We ran hybrid DFT (HSE06) on Mg2PbHg3Se3Te3 (space group Cm) and found that its volumetric mass density is 6.279 g/cm³, its mean NN distance is 2.703 Å, its length of lattice vector a is 7.952 Å, its b is 13.78 Å, its c-axis length is 7.615 Å and its conventional unit cell angle β is 110.5 degrees. We ran AM05 on tetragonal AsLa2O2SbZn2 (space group P4mm, No. 99) ((001) plane strained biaxially by +2.4%) and found that its strain energy per atom is 9.472 meV per atom and its average in-plane stress (σxx + σyy)/2 (tensile > 0) is 3.202 GPa.